First-principles data

Formula	Symmetry	Theory	Remark	Heat of formation [eV/atom]
GePbSi3C4Sn	P1	DFT-r2SCAN	-	0.39
YPdAgGe2	I-4m2	DFT-r2SCAN	-	-0.62
W2IrNi	P4/mmm	DFT-PBEsol	-	-0.08
NaLi2Nb3O6	Cm	MACE-MPA-0 (machine-learned potential)	-	-2.30
NbV2SiC4	P3m1	DFT-HSE06	-	0.02
Mg5CdSe6	P31m	SCAN+rVV10	doubtful: it includes the strain energy of another functional's geometry	-1.31
Nb2Pt	I4/mcm	DFT-HSE06	-	-0.50
V2W2C3	Imm2	MS1	doubtful: it includes the strain energy of another functional's geometry	-0.13
SrCd2TeO6	R-3	MACE-MPA-0+D3(BJ) (machine-learned potential)	-	-1.72
Sc2InAl2GaN6	Pm	DFT-r2SCAN	-	-1.11
GaAl2As2P	Cm	rev-vdW-DF2	-	-0.48
Ba2Au2Sn	Immm	DFT-r2SCAN	-	-0.80
SrPtZn2	R-3m	r2SCAN+SOC	doubtful: it includes the strain energy of another functional's geometry	-0.59
TaWRu3	Cmcm	r2SCAN+SOC	doubtful: it includes the strain energy of another functional's geometry	-0.05
Sn4Ge7Si	P3m1	DFT-HSE06	-	0.12
Ti2NbAl2	Amm2	DFT-r2SCAN	-	-0.27
CdZn2Ga	P4/mmm	vdW-DF3-opt1	-	0.09
V2Ag	Fmmm	DFT-HSE06	-	0.19
NaAgZnS2	P3m1	DFT-HSE06	-	-0.72
ScAlWO6	P-31c	DFT-r2SCAN	-	-2.89
KBiSSe	R3m	DFT-PBEsol	-	-0.81
Mg2Zn5STe6	R3m	PET-OMat-S (machine-learned potential)	-	-0.60
FeC2	Pmmn	PET-OMat-S (machine-learned potential)	-	0.47
Ag2HgSiSe4	Pmn2_1	DFT-r2SCAN	-	-0.33
In3As2N	I-4m2	PET-OMAD-S (machine-learned potential)	-	0.02
Ta2VCo2Cu	C2/m	DFT-PBEsol	-	-0.16
ScTiS	P4/nmm	DFT (LDA)	doubtful: it includes the strain energy of another functional's geometry	-1.30
TiAgAu	I4mm	AM05	-	-0.25
HfGeO4	P2_12_12	DFT-r2SCAN	-	-2.70
ordered Mg0.4Hg0.2Zn0.4S	R3m	PET-OMat-S (machine-learned potential)	-	-0.90
Hg2Zn3SeTe4	R3m	DFT-r2SCAN	-	-0.41
Ag2CdPbS2Se2	Fmm2	r2SCAN+D3(BJ)	doubtful: it includes the strain energy of another functional's geometry	-0.32